Computed values

DFT-HSE06 predicts that a sheet of C (-1% uniaxial strain in its plane, at right angles to a shortest lattice vector) (remark: doubtful) has an electron work function of 4.27 eV.
DFT-PBEsol gives a 2D form of FeSe (ferrous selenide) (biaxial in-plane strain ε = -1%) (remark: doubtful) an electron work function of 4.34 eV.
DFT-PBE gives a 2D form of ordered Zr0.5Ti0.5Se2 (biaxial in-plane strain ε = +0.5%) an electron work function of 5.30 eV.
vdW-DF predicts that a 2D form of GeBiSbS4 (uniaxial strain of +4% in the sheet plane, transverse to the shortest primitive vector, no Poisson relaxation) (remark: doubtful) has an electron work function of 6.36 eV.
DFT-PBEsol gives a sheet of VTe2 (on the lattice of CrTe2) an electron work function of 4.65 eV.
DFT-PBE gives a 2D form of BiFe2Cl (remark: doubtful) an electron work function of 4.26 eV.
DFT (LDA) predicts that a 2D form of TiSeTe (with the lattice vectors of HfSeTe) (remark: doubtful) has an electron work function of 5.14 eV.
SCAN gives a 2D form of TiSe2 (titanium(IV) selenide) an electron work function of 5.39 eV.
DFT-PBEsol gives a 2D form of ReMoSe4 an electron work function of 4.34 eV.
DFT (LDA) gives a 2D form of VZrSb2Cl2 (remark: doubtful) an electron work function of 4.74 eV.
PW91 gives a sheet of Bi2TeI2 an electron work function of 4.67 eV.
DFT-PBE gives a 2D form of WVS2Se2 (remark: doubtful) an electron work function of 5.27 eV.